Formula, Case, Functional, Remark, Ionization potential [eV]
SnCdSeTe, two-dimensional (2D) nanosheet, DFT (PBEsol), doubtful, 4.73
BiInSnTe₄, "two-dimensional (2D) nanosheet, uniaxially strained by +3% along a shortest lattice vector", HSEsol, doubtful, 5.08
AlScCl₆, two-dimensional (2D) nanosheet, SCAN, -, 8.43
ScSb₃Se₄Te₂, "two-dimensional (2D) nanosheet, uniaxially strained in-plane by +3%, normal to a shortest lattice vector", DFT-LDA, doubtful, 5.88
Sb₂SeS₂, "two-dimensional (2D) nanosheet, biaxial in-plane strain ε = +3%", r2SCAN meta-GGA, -, 5.55
As2Sb2STe5, sheet, rev-vdW-DF2, -, 4.77
USbAsO₆, "two-dimensional (2D) nanosheet, biaxial in-plane strain ε = +3%", DFT (PBEsol), doubtful, 6.35
ordered Hf₀.₇₅Ti₀.₂₅S₂, two-dimensional (2D) nanosheet, r2SCAN meta-GGA, -, 6.59
ZrS2, sheet, r2SCAN meta-GGA, -, 6.80
InGaSSe, "sheet, +1.5% biaxial strain in its plane", DFT-LDA, -, 5.68
WSeTe, sheet, DFT (PBEsol), doubtful, 4.66
HfSn2S6, "sheet, +4.8% biaxial strain in its plane", DFT-LDA, -, 6.90
ordered In₀.₇₅Ga₀.₂₅Te, "two-dimensional (2D) nanosheet, uniaxially strained by +0.75% along a shortest lattice vector", HSE06@PBE, -, 5.70
Sb₄SSeTe₄, "two-dimensional (2D) nanosheet, +2% uniaxial strain along the shortest lattice vector, other dimensions fixed", revTPSS, doubtful, 5.08
Hg₆TeS₃Se₂, two-dimensional (2D) nanosheet, HSE06@PBE, doubtful, 5.63
ordered GeSe₀.₇₅Te₀.₂₅, two-dimensional (2D) nanosheet, HSEsol, -, 4.41
SnSeTe, "sheet, +3% biaxial strain in its plane", SCAN, -, 5.93
MgSnSSe, two-dimensional (2D) nanosheet, r2SCAN meta-GGA, doubtful, 5.96
NbSe₂Cl₂, "two-dimensional (2D) nanosheet, uniaxially strained in-plane by +1%, normal to a shortest lattice vector", DFT-LDA, -, 5.47
InCl₃ (indium trichloride), "two-dimensional (2D) nanosheet, at the lattice parameters of InBr₃", r2SCAN meta-GGA, -, 8.64
SnS₂ (stannic sulfide), "two-dimensional (2D) nanosheet, biaxial in-plane strain ε = +3%", DFT (PBEsol), -, 6.96